First-principles data

crystal & space group & system & method & remark & result \\
\hline
zb-AlN:Ca,Sn with Ca on 4.17% and Sn on 4.17% of cation sites & - & fully relaxed, single Al₄₄Ca₂Sn₂N₄₈ SQS & HSE06 on r²SCAN+rVV10 geometries & this method missed its lab check & computed electronic band gap (counting any defect levels) 3.23 eV \\
CuAu-ordered Ga₀.₅Al₀.₅As & - & B at an interstitial site, alloy with ordered site occupancies & G₀W₀@r²SCAN + r²SCAN relaxation energies & a lower state may be missing; a charge may not be stable; not converged with the cell's size; not checked against measurements & (+1/0) thermodynamic transition level above the valence band edge 1.25 eV; (0/-1) thermodynamic transition level above the valence band edge 1.38 eV \\
amorphous InGaZnO_x (In/Ga/Zn molar ratio 2/1/3) & - & non-defective & HSE06 ΔSCF on r²SCAN geometries & such values missed their lab check; a learned potential made the glass & shift in the mean O 1s − Ga 2p binding-energy difference vs. crystalline β-Ga₂O₃, averaged over 7 quenched samples -0.37 eV; change in mean BE(O 1s) − BE(Ga 2p), quenched minus crystalline β-Ga₂O₃, lowest of 7 quenched samples -0.56 eV; ΔΔE_B(O 1s − Ga 2p), atom-averaged, relative to crystalline β-Ga₂O₃, highest of 7 quenched samples -0.24 eV; run-to-run scatter (1σ, 7 melt-quench runs) of the change in average ΔEB(O 1s − Ga 2p) 0.13 eV; change in the mean O 1s − In 3d binding-energy difference relative to crystalline In₂O₃, mean over 7 quenched samples 0.02 eV; Δ(mean ΔBE O 1s − In 3d) vs crystalline In₂O₃, lowest among 7 quenched samples -0.10 eV \\
zircon (ZrSiO₄) & - & Zn at an interstitial site & r²SCAN with HSE06 band edges & a lower state may be missing; a charge may not be stable; the host's gap may be too narrow & (+2/+1) thermodynamic transition level above the valence band edge 5.10 eV; (+2/+1) thermodynamic transition level below the conduction band edge 1.35 eV; (+1/0) thermodynamic transition level above the valence band edge 5.12 eV; (+1/0) thermodynamic transition level below the conduction band edge 1.33 eV \\
H impurity at the bcc W Σ5 (310)[001] symmetric tilt GB & - & interstitial site, solute coverage 1.26 atoms/nm² & LAK + Landauer transport & the same calculation in r2SCAN missed its lab check on pure metals' clean boundaries; may not be converged & excess specific resistance relative to the clean boundary 0 fΩ m²; specific resistance (resistance × area) 1.28 fΩ m²; mean electron reflectance 49.6 %; Landauer conductance divided by cross-sectional area 0.3859 ×10¹⁵ S/m² \\
SiHCl₂ adsorbed on the CH₂CHCH₂-precovered (3.4 nm⁻²), Co/Si-terminated CoSi(100) surface & - & in-plane cell area 1.17 nm² & optB88-vdW//rev-vdW-DF2 & the same calculation in rev-vdW-DF2 missed its lab check on clean surfaces; the layer rearranges into a higher form than its reference, and a lower one may exist & energy of formation from HCl(g), SiH₄(g) and H₂(g) -2.46 eV; change in adsorption energy relative to the clean surface (positive = weaker binding) 0.53 eV \\
Al(CH₃)₂Cl/RuAl(110) with mixed Al/Ru termination & - & - & optB88-vdW//rev-vdW-DF2 & the same calculation in rev-vdW-DF2 missed its lab check; some starts fell apart, so it may be short-lived & ΔE_ads (negative for stable adsorption) -1.89 eV; energy of formation from Al(s), CH₄(g), HCl(g) and H₂(g) -1.96 eV \\
pristine C54 TiSi₂(001) & - & Si atom (bonded to O and 3 C) of intact adsorbed SiMe3(OMe), surface concentration Γ = 0.64 nm⁻² & r²SCAN on r²SCAN+rVV10 geometries & the thin slab distorts; the surface is metastable, as it has a lower form; at best metastable, as a reacted form is lower; a bond of the surface opens & atoms-in-molecules (AIM) charge on Si in the ground state 2.88 e \\
fluorinated bixbyite In2O3(111), with 3.4 bridging F per nm² & - & recoil ejection of O from the surface, kick along the outward normal to the O atom, which has 3 O-In bonds to the surface and lies 0.63 Å below the highest atom, 1.78 nm² cell at 0 K & r²SCAN molecular dynamics & not checked against measurements & threshold recoil energy 6.78 eV; threshold recoil energy normalized to the frozen-atom removal energy 1.08 \\
4H-SiC & - & Mg replacing Si adjacent to Ti replacing Si, 4H polytype, charge -2, C1 symmetry, local vibrational mode: the highest of 5, mostly of atoms other than the defect's Mg & PBEsol at r²SCAN's lattice & may lie within the host's longitudinal optical band & harmonic frequency ω 952 1/cm \\
diamond-cubic Ge & Fd-3m, cubic & substitutional Co impurity, zero net charge, N↑ − N↓ = 1 & HSE06 (partly with r²SCAN force constants) + T-matrix and Boltzmann transport & the same calculation in r2SCAN missed its lab check; leaves out scattering by the defect's spin or reorientation; from a small supercell, whose images affect the defect strongly & 300 K lattice thermal conductivity at a defect density of 1E17 cm-3 66.3 W m-1 K-1; lattice thermal conductivity (LTC) with 1 × 10^18 defects/cm^3 at T = 300 K 64.9 W m-1 K-1; κph (T = 300 K, n_def = 1 × 10¹⁹ cm⁻³) 56.6 W m-1 K-1; phononic thermal conductivity at 300 K with 1 × 10²⁰ defects per cubic centimeter 33.9 W m-1 K-1; kL (300 K, defect conc. 1e21 cm⁻³) 12.8 W m-1 K-1 \\
hydroxylated monoclinic ZrO₂(-111), with 4.5 bridging OH per nm² & - & reaction O-Zr(NMe2)3* + O → O-Zr(NMe2)2(NMeCH2)* + OH (hydrogen abstraction by a radical; following O-H* + Zr(NMe2)4 → O-Zr(NMe2)3* + HNMe2; the grafted Zr is bonded to two O of the surface), in-plane supercell area of 1.33 nm² & r²SCAN+rVV10 & - & ZPE(separated products) − ZPE(separated reactants) -0.13 eV \\
Si(100)-(2×1), with one F on each dimer atom & - & Al atom (bonded to 2 C and Cl, and to F of the surface) of intact adsorbed AlMe2Cl, coverage 0.85 per nm² & PBEsol ΔSCF on r²SCAN+rVV10 geometries & its lab check passed, but had no case like this; its calibration, in a metal, may not carry over; at best metastable, as a reacted form is lower & BE(Al 2p3/2) relative to E_vac of the surface prior to adsorption (single-line experimental calibration) 79.38 eV \\
HfO₂/SiO₂ on strained Si₀.₇₅Ge₀.₂₅(001) lattice-matched in plane to Si & - & Si dangling bond (backed by two Ge and one Si) with added F (charge 0; at the Si0.75Ge0.25/SiO2 interface at the channel's lower face; nearest its centre are F at 0.8 Å, Si at 0.8 Å and Ge at 2.7 Å) in a stack & PBEsol on HSE06 geometries & atoms' shifts narrowly missed their lab check; one small model of the interface; the alloy is an ordered stand-in & initial-state Si 2p XPS shift produced by the defect at a single atomic site 0.8 Å from its center 0.86 eV; defect-induced initial-state Ge 2p binding-energy shift averaged over 2 atoms 2.7 Å from the defect center 0.01 eV; initial-state Si 2p XPS shift produced by the defect at a single atomic site 2.9 Å from its center 0.02 eV; defect-induced initial-state O 1s binding-energy shift averaged over 2 atoms 3.2 Å from the defect center -0.15 eV; initial-state Si 2p XPS shift produced by the defect at a single atomic site 3.3 Å from its center -0.01 eV; defect-induced initial-state O 1s binding-energy shift averaged over 2 atoms 3.3 Å from the defect center -0.01 eV \\
2H-AlN & - & Ge replacing Al adjacent to Y replacing Al, charge 0, spin 1/2, about C1 symmetry, nucleus: Al with 4 N at 1.87 to 1.90 Å, 3.17 Å from the atom with the most spin & r²SCAN on HSE06 geometries & this charge is never the stable one & ²⁷Al quadrupolar coupling constant -1.90 MHz; atomic spin population (Voronoi partitioning) 0.012 electrons \\
one Mo atom on defect-free freestanding single-layer 1T-SnS₂ & - & - & HSE06+rVV10 on r²SCAN+rVV10 geometries & the same calculation in r2SCAN+rVV10 missed its lab check; a lower state that displaces an atom of the sheet isn't counted & E_bind at the most favourable binding site, free-atom reference, positive when bound 4.14 eV \\
bare Cu(111) & - & Si atom (bonded to 4 O) of intact adsorbed Si(OMe)4, coverage 1.14 per nm² & r²SCAN+rVV10 & - & d_min(Si–O) 1.62 Å; longest Si–O bond length 1.64 Å; vertical position with respect to the top non-H surface atom prior to adsorption 3.3 Å \\
amorphous SiO₂ with a monoclinic HfO₂(001) overlayer & - & Hf atom (bonded to 1 H at 1.99 Å and 7 O at 2.07 to 2.39 Å; bonded to the added H; 4.2 Å into the monoclinic HfO2 from the interface) at interstitial H (charge -1; 4.5 Å into the monoclinic HfO2 from the interface) in a stack & HSE06 & one small model of the interface & ground-state IAO charge of Hf 1.47 e \\
Ni₃Si & Pm-3m, cubic & Ta diffusion by exchange with a vacancy, Ni-site substitutional–vacancy pair, vacancy also on the Ni site & optB86b-vdW on r²SCAN geometries & not checked against measurements & vacancy–solute binding energy, positive for attraction 0.28 eV \\
Hf-doped GaN (P63mc, 2.78% of Ga sites substituted, 1.2×10²¹ cm⁻³) & - & non-SOC calculation, ordered array of neutral impurities, host at its undoped r2SCAN lattice constants & HSE06 on r²SCAN geometries & this method missed its lab check & electron optical mass parallel to c for the rigid-band host at equal carrier concentration 0.413 m0; optical mass tensor component normal to c for undoped host bands rigidly filled to the same electron density 0.465 m0 \\
reaction Ir(MeCp)(cod)* + O* → Ir(cyclo[C(CH2)CHCHCHCH])(cod)* + OH* on Ir(100) & - & cod: 1,5-cyclooctadiene & optB88-vdW//rev-vdW-DF2 & this method puts whole depositions too far uphill; an adsorbate's ring lies on the surface, and has nearly left its metal & reaction energy for separately adsorbed reactants and products -3.32 eV \\
Ag adatom on bare InP(110) & - & - & transition-state theory on HSE06//r²SCAN+rVV10 with r²SCAN+rVV10's prefactor & the same calculation in r2SCAN+rVV10 missed its lab check on barriers & jump rate per path along the easiest diffusion direction at 25 °C 2.7e+07 s⁻¹; jump rate per path along the easiest diffusion direction at 100 °C 2.4e+08 s⁻¹; jump rate per path along the easiest diffusion direction at 250 °C 2.8e+09 s⁻¹; jump rate per path along the easiest diffusion direction at 400 °C 1.1e+10 s⁻¹ \\
the reaction SiH3N(CH3)2* → N(CH3)2* + SiH3* on Si-terminated NbSi2(10-12) precovered with 7.8 CH3 per nm² & - & 1.53 nm² cell & r²SCAN+rVV10//rev-vdW-DF2 & the same calculation in rev-vdW-DF2 missed its lab check on clean surfaces' barriers; the saddle has no imaginary mode on a rigid slab; the surface itself rearranges; the layer rearranges into a higher form than its reference, and a lower one may exist; may include a further rebuilding of the surface & Ea,app (from the gas-phase reactant) 1.14 eV \\
zinc-blende GaAs & F-43m & S on As's site next to Sn on Ga's site, charge 0, C3v symmetry & r2SCAN & the structure may be metastable in r2SCAN & ⟨d(S–Ga)⟩ (defect S, 3 neighbors, 64-site cell, 1 k-point) 2.363 Å; total magnetic moment (spin contribution) 0 μB \\